Calculated properties

Nb7Mn (I4/mmm) / HSE / calculated band gap: 0.0 eV
WNi₇ intermetallic (P6̄m2, no. 187) / MACE-MPA-0 (machine-learned potential) / B_0: 225 GPa
NbRhCoCu intermetallic (F4̄3m, no. 216) / r²SCAN / volume: 13 Å3/atom
cesium rubidium copper fluoride CsRbCu₂F₆ (I422, no. 97) / r²SCAN+SOC / volume: 15 Å3/atom
NpCuNO (P4/nmm, no. 129) / MACE-MPA-0 (machine-learned potential) / single-crystal elastic constant C11: 267.3 GPa / single-crystal elastic constant C12: 81.32 GPa / single-crystal elastic constant C13: 119.5 GPa / single-crystal elastic constant C33: 299.0 GPa / single-crystal elastic constant C44: -175.1 GPa
Au₂AgCu₂Ga₂ intermetallic (C2/m, no. 12) / PET-OMAD-S (machine-learned potential) / G_Hill: 18.75 GPa / VRH Young's modulus: 53.41 GPa / Poisson's ratio from the Hill-averaged bulk and shear moduli: 0.425 / longitudinal sound speed in the polycrystalline material: 3.411 km/s / polycrystalline transverse sound velocity: 1.235 km/s / Debye temperature (elastic): 170.0 K
Sc₂Nb₂Fe₂SiGe₃ (Cm, no. 8), biaxially strained by +1.5% in the (100) plane / r²SCAN / calculated band gap: 0.0 eV
InBi intermetallic (Fm3̄m, no. 225) / HSE / electronic density of states near the Fermi level (within about 0.2 eV): 0.573 states/eV per atom / mean Fermi velocity ⟨v_F⟩: 12.03 10⁵ m/s